First-principles data

PdO [Fm-3m] | r2SCAN | density of states within about 0.2 eV of the Fermi level 0.617 states/eV per atom | mean Fermi velocity 6.628 10⁵ m/s